Simulation summary

Compound & Symmetry & System & experiment & Functional & Remark & Result \\
\hline
tetragonal Al$_{2}$Ta & No. 123 & - & - & PBEsol & - & density of states within about 0.4 eV of the Fermi level 0.644 states/eV per atom; Drude plasma energy (mean over directions) 3.857 eV; Drude plasma energy (in the basal plane) 2.528 eV; Drude plasma energy (along c) 5.643 eV; resistivity times mean free path, ρλ (mean over directions) 15.63 10⁻¹⁶ Ω m²; resistivity times mean free path, ρλ (in the basal plane) 32.16 10⁻¹⁶ Ω m² \\
tetragonal N$_{4}$Ti$_{4}$Zr & No. 87 & -1.5% (001) biaxial strain & - & GFN1-xTB (tight binding) & - & lowest optical phonon at the zone centre (negative if imaginary) 203.0 cm⁻¹ \\
MgLa2O4 & Imma & - & - & HSE06 & without LO-TO splitting & highest zone-center phonon frequency 594 cm⁻¹ \\
LaCoZn & P-6m2 & on the lattice of LaIrZn & - & TM & - & net magnetic moment 0.19 μB per atom \\
PtSiO3 & C2/m & - & - & r2SCAN+rVV10 & - & density 7.555 g/cm³; mean distance to the nearest neighbour 1.732 Å; lattice constant a 12.48 Å; lattice constant b 2.949 Å; lattice constant c 6.839 Å; β of the conventional cell 108.8 ° \\
wurtzite cadmium selenide & - & [11-20] axis strained uniaxially by -1.5% & unstrained CdSe (α, P63mc): band gap 1.74 eV (298 K) & mBJ & - & calculated band gap 1.91 eV \\
tetragonal AuCoRh$_{2}$ & No. 119 & - & - & PBEsol+DMFT & - & largest lasting moment of a d shell in the paramagnet 1.581 μB; largest instantaneous moment of a d shell 1.904 μB; mass enhancement of the quasiparticles 2.886 \\
TaPd6Al & P4/mmm & - & - & HSE06 & - & lowest optical phonon at the zone centre (negative if imaginary) 99.30 cm⁻¹ \\
trigonal dititanium carbide (Ti$_{2}$C) & No. 164 & - & - & r2SCAN & - & density of states within about 0.2 eV of the Fermi level 0.702 states/eV per atom; mean Fermi velocity 2.681 10⁵ m/s \\
cubic AuGaHf & No. 216 & - & - & PBEsol & doubtful & static dielectric constant 23.1 \\
trigonal H$_{6}$InRuTl & No. 149 & - & - & HSE06 & - & lowest optical phonon at the zone centre (negative if imaginary) 20.94 cm⁻¹ \\
LuCo4Au & F-43m & - & - & MACE-MPA-0 (machine-learned potential) & - & shear modulus (Hill average) 57.51 GPa; Young's modulus (Hill average) 151.5 GPa; elastic constant C11 204.9 GPa; elastic constant C12 104.6 GPa; elastic constant C44 62.98 GPa; Poisson's ratio (Hill average) 0.317 \\
orthorhombic CoMnNi$_{4}$ & No. 25 & 10 GPa & - & PBEsol+DMFT & - & calculated band gap 0.00 eV \\
triclinic ordered BiClI$_{1.5}$Br$_{0.5}$ & No. 1 & - & - & rVV10 & - & volume 38.7 Å³ per atom \\
rhombohedral Ni$_{3}$PtSc$_{2}$ & No. 166 & - & - & SevenNet-l3i5 (machine-learned potential) & - & lowest optical phonon at the zone centre (negative if imaginary) 61.46 cm⁻¹ \\
cubic Hf$_{2}$RhRu & No. 225 & - & - & SCAN & - & volume 16.6 Å³ per atom \\